Calculated properties

We ran r2SCAN on Rh4BeSi2 (P4/mmm, tetragonal) and found that its unscreened intraband plasma energy is 6.63 eV, its lowest plasmon frequency is 21.90 eV, its −Re(ε)/Im(ε) at a wavelength of 633 nm is 0.20, its solar absorptance of an opaque sample is 40 %, its luminous transmittance of a 10 nm thick film is 33 % and its spectral width of the hyperbolic regime is 0.00 eV.
We ran r2SCAN on LaPdAs (P6_3/mmc, hexagonal) and found that its number of electrons in occupied 4s states per As atom is 1.5, its As 4s-band center vs. EF (occupied states) is -11.55 eV, its number of electrons in occupied 4p states per As atom is 3.8 and its As 4p-band center vs. EF (occupied states) is -3.42 eV.
We ran r2SCAN+U on Rb5Pu3O12 (P-62m, hexagonal) and found that its cell volume per atom is 18.9 Å³ per atom.
When Nb2CrCo3 (R-3m, rhombohedral) is calculated with r2SCAN, the logarithmic derivative of the magnetic moment with respect to volume is 3.95 and the K is 167 GPa.
When Y2PSe (Pmmn, orthorhombic) is calculated with r2SCAN, the wavelength at the reflectance minimum is 620 nm and the reflectance R(λ_dip) is 9 %.
We ran r2SCAN on MnRhGe (P6_3/mmc, hexagonal) and found that its spectral width of the hyperbolic regime is 0.00 eV and its mean ε2 over 800–2500 nm (interband only, no Drude term) is 14.
When HfMnPt2 (P4/mmm, tetragonal) is calculated with r2SCAN, the Mn quadrupolar coupling constant CQ (absolute value) is 9.98 MHz and the frequency of the uppermost Mn NQR line is 2.99 MHz.
When HfPd4Zn2Ga (P4/mmm) is calculated with r2SCAN, the number of electrons in occupied 5d states per Hf atom is 2.9, the Hf 5d-band center vs. EF (occupied states) is -3.35 eV, the number of electrons in occupied 4d states per Pd atom is 9.3, the Pd 4d-band center vs. EF (occupied states) is -3.80 eV, the number of electrons in occupied 3d states per Zn atom is 10 and the Zn 3d-band center vs. EF (occupied states) is -7.63 eV.
When La2PuO6 (Immm, orthorhombic) is calculated with r2SCAN, the local magnetic moment on Pu is 2.16 μB.
When Tl2CuCoF6 (I4/mmm, tetragonal) is calculated with r2SCAN+U, the E_hull is 18 meV per atom, the theoretical density is 7.62 g cm⁻³ and the E_form (SOC) is -2.009 eV atom⁻¹.
When TiNbGa2 (Amm2) is calculated with r2SCAN, the mean ε2 over 800–2500 nm (interband only, no Drude term) is 27.
We ran r2SCAN on GdRhIn2 (Cmcm) and found that its number of electrons in occupied 5s states per In atom is 1.0, its In 5s-band center vs. EF (occupied states) is -6.13 eV, its number of electrons in occupied 5p states per In atom is 2.1 and its In 5p-band center vs. EF (occupied states) is -2.88 eV.
We ran r2SCAN+U on Mg6FeVO8 (Cmmm, orthorhombic) and found that its number of electrons in occupied 3d states per Fe atom is 6.2, its Fe 3d-band center vs. VBM (occupied states) is -4.65 eV, its number of electrons in occupied 3d states per V atom is 3.6, its V 3d-band center vs. VBM (occupied states) is -1.30 eV, its number of electrons in occupied 2p states per O atom is 5.4 and its O 2p-band center vs. VBM (occupied states) is -5.41 eV.
We ran r2SCAN on Ca2Zn15Ga2 (R-3m, rhombohedral) and found that its cell volume per atom is 16.0 Å³ per atom.
When VMo4Si3 (I4/mcm, tetragonal) is calculated with r2SCAN, the unscreened intraband plasma energy is 3.08 eV, the smallest principal Drude plasma energy ħω_p is 2.99 eV, the lowest plasmon frequency is 22.10 eV, the solar absorptance of an opaque sample is 39 %, the luminous transmittance of a 10 nm thick film is 20 % and the spectral width of the hyperbolic regime is 0.00 eV.
When Ca6Mg2N (Fm-3m) is calculated with r2SCAN, the wavelength at the reflectance minimum is 420 nm and the reflectance R(λ_dip) is 44 %.
We ran r2SCAN shifted to the HSE06 gap on Na2Cu3O4 (C2/m, monoclinic) and found that its E_onset (direct absorption, α = 1/μm) is 2.91 eV, its calculated absorption edge offset above Eg is 0.17 eV, its E_onset (direct absorption, α = 10/μm) is 3.39 eV, its α_direct at λ = 589 nm is 0.00 per μm and its ideal solar cell efficiency η (thickness L = 0.5 μm, direct absorption) is 4.9 %.
We ran r2SCAN+rVV10 on CdS6I2 (C2/m, monoclinic) and found that its mean Bader atomic volume of cadmium is 18.0 Å³, its mean Bader atomic volume of sulfur is 23.9 Å³ and its mean Bader atomic volume of iodine is 44.3 Å³.
When Pb2PtNpO6 (C2/m) is calculated with r2SCAN shifted to the HSE06 gap, the calculated absorption edge offset above Eg is 0.42 eV, the E_onset (direct absorption, α = 10/μm) is 2.93 eV, the α_direct at λ = 589 nm is 0.00 per μm and the ideal solar cell efficiency η (thickness L = 0.5 μm, direct absorption) is 11.3 %.
We ran r2SCAN+rVV10 on BiSn3S6 (P21/m) (remark: metallic, and in good metals electrons carry most of the heat) and found that its B/G is 2.11, its longitudinal elastic wave velocity (vl) is 3.30 km s⁻¹, its transverse wave speed cT is 1.78 km s⁻¹, its average elastic wave velocity vm is 1.99 km s⁻¹, its Debye temperature (ΘD) is 204 K and its minimum lattice thermal conductivity is 0.45 W/m-K.
When VCrFe6 (Pm-3, cubic) is calculated with r2SCAN, the real part of the relative permittivity at 633 nm is 3.6 and the imaginary permittivity ε″ at 633 nm is 37.
When Ba2MgNbO6 (Fm-3m) is calculated with r2SCAN, the Ba 5d PDOS at EF (states/eV/Ba atom) is 0.039, the Nb 4d PDOS at EF (states/eV/Nb atom) is 0.017 and the O 2p PDOS at EF (states/eV/O atom) is 0.73.
When Ti3PdPt2In2Al (Amm2, orthorhombic) is calculated with r2SCAN, the minimum palladium–aluminum bond distance d_min is 2.51 Å, the minimum platinum–aluminum bond distance d_min is 2.61 Å, the minimum palladium–indium bond distance d_min is 2.70 Å and the minimum titanium–platinum bond distance d_min is 2.75 Å.
We ran r2SCAN on RuRhPt (Pmmn, orthorhombic) and found that its small-sphere absorption in water over the 400–700 nm range is 6.6 μm²/μm³ and its small-sphere absorption in water over the 700–1350 nm range is 1.5 μm²/μm³.